Simulation summary

When the (112) surface of Pb4SnTe5 (I4/mmm) is calculated with r²SCAN+rVV10, the E_surf is 0.3 J m⁻².